Calculated properties

## Rh<sub>2</sub>TaB<sub>4</sub> in No. 71
PBEsol results
mean atomic volume: 9.4 Å^3/atom